Calculated properties

Crystal & System & Method & Remark & Result \\
\hline
freestanding (001)-oriented HfO2 thin film 6 cation layers thick, cut from the ferroelectric orthorhombic Pca2_1 phase & bulk polarization along c, both surfaces with 2 HF adsorbed apiece per 26 Å² cell, surface polarity assigned as cleaved & r²SCAN+rVV10 & not checked against measurements; the film left that phase as it relaxed, and what it became depends on the search & slab energy in excess of the bulk crystal and free HF at 0 K, divided by the total area of both surfaces -0.988 J/m²; E_form from bulk monoclinic P21/c and free molecular HF at 0 K -224.6 meV per cation \\
a free-standing (100) film of 4 cation layers cut from cubic (Fm-3m) ZrO2 & bare & r²SCAN on r²SCAN+rVV10 geometries & not checked against measurements; the film left that phase as it relaxed, and what it became depends on the search & surface excess energy per unit area relative to the parent crystal, averaged over both sides 1.149 J/m²; energy measured from that of the bulk P21/c monoclinic structure 630.3 meV per cation; size of the vacuum-level shift from one face to the other 0.00 eV \\
free-standing (010) slab of antipolar orthorhombic (Pbca) Hf0.5Zr0.5O2 with 2 cation layers & 10.0 x 5.2 x 5.1 Å reference cell for hkl, interleaved Hf and Zr planes, uncovered surfaces & r²SCAN+rVV10 & not checked against measurements; the film left that phase as it relaxed, and what it became depends on the search & surface excess energy per unit area relative to the parent crystal, averaged over both sides 1.612 J/m²; energy measured from that of the bulk P21/c monoclinic structure 1298.0 meV per cation; size of the vacuum-level shift from one face to the other 0.04 eV \\